DFT results

A sheet of InGaCl6 was studied in BLYP+D3 (remark: doubtful: the cell and its end members may not have kept one structure), where its E_mix (reference: InCl3 and GaCl3 sheets of the same type) equals 3.069 meV/atom.